Computed values

Within HISS, a substitutional Te impurity at the O site in bixbyite diindium trioxide (net spin 1 μB at charge +3 and 0 μB at charge +2, in a metastable form at charge +2) (remark: it has rearranged away from the named sites; one charge is never the lowest (negative U); the host also self-traps holes; such values missed their lab check) is found to have a free-to-bound emission linewidth at 0 K (hole capture in charge state +2) of 0.40 eV.
Within DD-r²SCAN, a substitutional vanadium impurity at the Zr site in monoclinic zirconium(IV) oxide [No. 14] (net spin 1 μB at charge 0 and 2 μB at charge -1) (remark: the host also self-traps holes; such values missed their lab check) is found to have a free-to-bound emission linewidth at 0 K (hole capture in charge state -1) of 0.47 eV.
Within hybrid DFT (HSE06), a substitutional Tc impurity at the Si site in beta-trisilicon tetranitride (net spin 1 μB at charge -2 and 0 μB at charge -3, in a metastable form at charge -3) (remark: one charge is never the lowest (negative U); a lower electronic state was found; such values missed their lab check) is found to have a free-to-bound emission linewidth at 0 K (hole capture in charge state -3) of 0.50 eV.
A substitutional Rh impurity at the Hf site in ordered Hf0.5Zr0.5O2 [No. 7] (net spin 1 μB at charge -4 and 0 μB at charge -5, in a metastable form at charge -4) was studied in hybrid DFT (HSE06) (remark: it has rearranged away from the named sites; one charge is never the lowest (negative U); the host also self-traps holes; such values missed their lab check), where its free-to-bound emission linewidth at 0 K (hole capture in charge state -5) equals 0.48 eV.